Simulation summary

## ordered Mg0.25Zn0.75O (No. 6)
rSCAN results
remark: doubtful: it includes the strain energy of another functional's geometry
energy relative to the Pc order: 0.140 meV/atom

## hcp La (P63/mmc), +1.6% biaxial strain in the (0001) plane
DFT (PBEsol) results
remark: doubtful
energy relative to the unstrained cell: 2.235 meV/atom

## HgZnS2 (R3m), +3% biaxial strain in the (0001) plane
Stillinger-Weber (force field) results
remark: without LO-TO splitting
highest zone-center phonon frequency: 437 cm⁻¹

## ordered MoSSe0.5Te0.5 (No. 156), +2% uniaxial strain along [0001], other dimensions held
PBE+D3(BJ) results
remark: without LO-TO splitting
highest zone-center phonon frequency: 444 cm⁻¹

## Mg2GeSiN4 (Pc)
SevenNet-l3i5 (machine-learned potential) results
shear modulus (Hill average): 90.19 GPa
Young's modulus (Hill average): 227.1 GPa

## AgAuCu2 (No. 25), -0.5% biaxial strain in the (001) plane
PBE+D3 results
density of states within about 0.2 eV of the Fermi level: 0.280 states/eV per atom

## ZrHf2O6 (No. 164), at 5 GPa
DFT (PBE) results
hole mass (harmonic mean over directions): 0.717 m_e

## ordered Ga0.5Al0.5As (No. 156)
GW (G0W0 from PBE) results
calculated smallest direct gap: 1.082 eV